Calculated properties

* KSrFe4As4 [C2/m]: DFT (PBEsol) formation energy from the elements -0.42 eV/atom
* Ge₂C₃ [R3m]: vdW-DF (remark: doubtful: it includes the strain energy of another functional's geometry) formation energy from the elements 0.85 eV/atom
* Fe2Pt2Ni [I4mm]: vdW-DF-cx (remark: doubtful: it includes the strain energy of another functional's geometry) formation energy from the elements -0.06 eV/atom
* Pd₂PBr [P6̄m2]: rev-vdW-DF2 formation energy from the elements 0.08 eV/atom